First-principles data

## CsC6HO4Cl2·2H2O (P21/c)
r2SCAN+rVV10 results
mean atoms-in-molecules (AIM) charge on Cs: 0.91 e
mean atoms-in-molecules (AIM) charge on H: 0.64 e
mean atoms-in-molecules (AIM) charge on C: 0.62 e
mean atoms-in-molecules (AIM) charge on O: -1.22 e
mean atoms-in-molecules (AIM) charge on Cl: -0.24 e

## Ta3CoB7 (Cmcm)
r²SCAN results
interband ε2 at 3 eV: 14
interband ε2 at 5 eV: 10

## V5Cr4Pd (P4/mmm)
r²SCAN results
compression modulus: 136 GPa

## Ba2YCu2F11 (P32)
r2SCAN+U results
Ba 5p PDOS per atom integrated over occupied states: 5.9
barium 5p band centre (filled states only, valence band top at zero): -8.92 eV
Y 4d PDOS per atom integrated over occupied states: 1.0
yttrium 4d band centre (filled states only, valence band top at zero): -2.70 eV
Cu 3d PDOS per atom integrated over occupied states: 9.1
copper 3d band centre (filled states only, valence band top at zero): -2.39 eV

## Pt2RhGe (P4/mmm)
r²SCAN results
electronic density of states N(EF) with SO coupling: 0.59 per eV per atom

## Cs2NbCl4F2 (C2/m)
r2SCAN+rVV10 results
volume per atom: 28.4 Å3/atom

## Zr4TiFe5 (P4/mmm)
r²SCAN results
ratio of absorption cross-section to particle volume for a small sphere suspended in water at wavelengths of 400 to 700 nm: 13 μm²/μm³
ratio of absorption cross-section to particle volume for a small sphere suspended in water at wavelengths of 700 to 1350 nm: 6.7 μm²/μm³

## Mn2WAl (Fm-3m)
r²SCAN results
interband ε2 at 3 eV: 21
interband ε2 at 5 eV: 11